Within r2SCAN+D3(BJ), W_Ta in Al2 Nb1 O8 Ta1 in Pnc2 (on 1 of 4 sublattice sites) is found to have a M_tot per cell of 1 μ_B.
Within DFT-PBEsol, the (11-20) surface of InGaN2 in P3m1 (6.7 Å film) is found to have a surface formation energy of 1.40 J/m2.
The (11-20) surface of ordered SnSe0.5Te0.5 in R-3m (film thickness 8.7 Å) was studied in HSEsol, where its electron affinity (EA) equals 3.90 eV.
Within r2SCAN+D4, a two-dimensional (2D) nanosheet of Bi2 Sb4 Se6 Te3 in C2/m (1-layer slab) is found to have a theoretical lowest direct bandgap of 1.294 eV.
Within PET-OMAD-S (machine-learned potential), neutral Va_Ti in C1 O1 Ti2 in R-3m (28-atom supercell, elemental reference states) is found to have an E_f of 3.66 eV.
Within DFT-PBEsol, Si_C in a sheet of C (on 1 of 32 sublattice sites) (remark: doubtful) is found to have a ΔE_sub of 3.99 eV.
The (11-20) surface of Co1 Fe1 Ni1 in P3m1 (film thickness 3.7 Å) was studied in DFT-PBEsol, where its avg. NN distance rNN equals 2.328 Å, its distance between the top and bottom atomic planes of the slab equals 2.370 Å and its minimum distance between any two atoms equals 2.205 Å.
Within DFT-PBEsol, a neutral Ga vacancy in GaSb in I-4m2 (under +3% of biaxial strain in the (001) plane, 32-atom cell, Ga-rich) is found to have an E_f of 2.23 eV.